Computed values

With r2SCAN meta-GGA, we obtain for TiCoB2 (P2_1/c) a ⟨d⟩ from the Co site to its 7 NNs of 2.236 Å.